RPBE at r2SCAN's lattice gives a defect pair of vanadium incorporated on the Si sublattice and a C interstitial in 4H-SiC (space group P6_3mc, #186) (4H polytype, charge 0, Cs symmetry) a bond length C-C (at the defect) of 1.365 Å.